Simulation summary

At the PBEsol ΔSCF on r2SCAN+rVV10 geometries level, a Cl atom (in Cl4Mo; bonded to Mo, and to 2 Ru of the surface; one of 2 alike) of the adsorbed product of the step MoCl5 → MoCl4* + Cl* on bare Ru(0001) (coverage 0.99 per nm²) (remark: its lab check passed, but had no case like this; the product may have lower forms) shows an E$_{B}$(Cl 2p3/2) (E$_{F}$ = 0, calibrated to one experimental line) of 199.11 eV.
At the r2SCAN ΔSCF on r2SCAN+rVV10 geometries level, a Cl atom (bonded to Al of the surface) of reacted HfCl4 (split into Cl3Hf (on Al and O) and Cl (on Al)) on bare a-Al$_{2}$O$_{3}$ (0.90 nm⁻² coverage) (remark: its lab check passed, but had no case like this; one small patch, and a learned potential made the glass; other products may be lower) shows a Cl 2p3/2 core ionization energy (relative to the vacuum level of the surface with no adsorbate, calibrated using one experimental peak) of 204.25 eV.